r²SCAN+rVV10 run on wurtzite Al₀.₆₇Sc₀.₃₃N(0001) capacitor with short-circuited Mo(110) electrodes, 8 cation planes thick, ordered alloy with zigzag chains of the rarer cation, bcc Mo strained to fit the film, abrupt single-domain model, with 1 N removed and 1 O added for each outermost cation at its top interface, polarized toward the top interface (remark: not checked against measurements) finished: shift of the top interface's electron barrier from the stoichiometric interface's = -0.54 eV